Computed values

Q: What does r2SCAN meta-GGA give for zirconium disilicide in Cmcm, #63 (at 300 K) (remark: metallic, and in good metals electrons carry most of the heat; the lattice part leaves out scattering by electrons, so may be too high)?
A: The electronic thermal conductivity LσT at 300 K (Wiedemann–Franz) is 43 W/m-K, the lattice thermal conductivity (κl) along [100] is 25 W/m-K, the lattice thermal conductivity along the b axis is 13 W/m-K and the lattice thermal conductivity along the c axis is 30 W/m-K.
When ZrSi2 (Cmcm) is measured, the thermal conductivity is 0.15 W/(cm K) (orthorhombic).

Q: What does r2SCAN meta-GGA give for Zr5InPb3 in P63/mcm?
A: The mean force-constant self-term for Zr is 125 N/m, the mean force-constant self-term for In is 154 N/m and the mean force-constant self-term for Pb is 125 N/m.

Q: What does r2SCAN meta-GGA give for tetragonal barium yttrium tantalate (at 300 K)?
A: The frequency at which the normalised accumulated lattice thermal conductivity reaches 50% is 123 1/cm and the frequency at which the normalised accumulated lattice thermal conductivity reaches 90% is 322 1/cm.

Q: What does PBEsol+SOC give for Ta4Nb in I4/m?
A: The unscreened plasma frequency is 7.6 eV, the vF,rms is 0.54 ×10⁶ m/s, the total DOS at the Fermi level (both spins) is 1.34 per eV per atom, the electron-phonon interaction constant λel-ph is 1.00, the electron-phonon coupling parameter for transport is 0.96 and the phonon energy at which the cumulative transport electron-phonon coupling reaches half its total is 13 meV.

Task: estimate the r2SCAN meta-GGA result for Ca2Zn2P3 in C2/m.
Answer: u_rms(Ca) along a at 298 K 0.096 Å, r.m.s. amplitude of vibration of calcium parallel to the b axis at 298 K 0.093 Å, rms displacement of Ca along c at 298 K 0.086 Å, u_rms(Zn) along a at 298 K 0.102 Å, r.m.s. amplitude of vibration of zinc parallel to the b axis at 298 K 0.093 Å and rms displacement of Zn along c at 298 K 0.095 Å

Q: What does r2SCAN+rVV10 give for Cd3ZnSe4 in P-43m, #215?
A: The pressure derivative of the highest mode frequency is 7.6 cm-1/GPa, the Grueneisen coefficient of the highest-lying vibrational mode is 2.22, the lowest mode Grüneisen parameter γi, excluding modes below 50 cm-1 is -2.5 and the volumetric elastic modulus is 57 GPa.

Q: What does r2SCAN meta-GGA give for Na2ReO3 in P63/mcm?
A: The mean force-constant self-term for Na is 55 N/m, the mean force-constant self-term for Re is 857 N/m and the mean force-constant self-term for O is 235 N/m.

Task: estimate the r2SCAN meta-GGA result for gadolinium oxide chloride in P4/nmm, #129.
Answer: nearest-neighbour bond length d(Gd–O) 2.28 Å and nearest-neighbour bond length d(Gd–Cl) 3.09 Å

Q: What does r2SCAN+U give for BiNiIrO6 in P4_2nm, #102 (remark: without LO-TO splitting)?
A: The highest-frequency Γ mode without LO–TO splitting is 719 1/cm.

Q: What does r2SCAN+U give for elpasolite Cs2NaCeCl6 (remark: has imaginary modes)?
A: The maximum imaginary frequency in the phonon spectrum (given as negative) is -24 1/cm, the max. phonon frequency is 283 1/cm and the highest zone-center longitudinal optical phonon frequency is 280 1/cm.

Task: estimate the HSE06+SOC result for mobile holes (h⁺) in GaAl3N4 in P-43m, #215.
Answer: 900 K Seebeck coefficient when doped to 1e+18 carriers per cubic centimeter 843 uV/K, 900 K Seebeck coefficient when doped to 1e+19 carriers per cubic centimeter 645 uV/K, 900 K Seebeck coefficient when doped to 1e+20 carriers per cubic centimeter 447 uV/K and 900 K Seebeck coefficient when doped to 1e+21 carriers per cubic centimeter 251 uV/K

Task: estimate the r2SCAN meta-GGA result for CuGa3P2Se2 in P-4m2, #115 (remark: signs depend on the cell's orientation).
Answer: linear electrooptic coefficient r51 (ionic term) 0.13 pm/V and linear electrooptic coefficient r13 (ionic term) 0.29 pm/V

Q: What does r2SCAN+SOC give for electron carriers in α-plumbous oxide?
A: The 600 K Seebeck coefficient when doped to 1e+18 carriers per cubic centimeter is -511 uV/K, the 600 K Seebeck coefficient when doped to 1e+19 carriers per cubic centimeter is -314 uV/K and the 600 K Seebeck coefficient when doped to 1e+20 carriers per cubic centimeter is -136 uV/K.

Task: estimate the r2SCAN meta-GGA result for Cu3ScO6 in Cmmm, #65.
Answer: first moment of the normalized phonon density of states 372 1/cm, first-moment Debye temperature 713 K, widest phononic band gap 0 1/cm, zero-point vibrational energy 69.2 meV atom⁻¹ and gravimetric heat capacity at constant volume (298 K) 0.568 J/g·K

Q: What does r2SCAN+SOC give for HfTiS6 in Pm, #6 (remark: The undoped crystal's own electrons and holes change the coefficient by 10 μV/K or more up to 10¹⁹ per cm³ at 900 K, and the second set's often at heavier doping and lower temperature too. Those values hang on the gap, and on giving electrons and holes the same relaxation time. r2SCAN usually makes a gap too narrow. HSE06 gives these bands a gap of 1.46 eV)?
A: The thermoelectric power of the undoped crystal at 600 K is 44 uV/K and the thermoelectric power of the undoped crystal at 900 K is 47 uV/K.

Task: estimate the PBEsol+SOC result for LuAu4 in I4/m, #87.
Answer: room-temperature resistivity 11 uOhm cm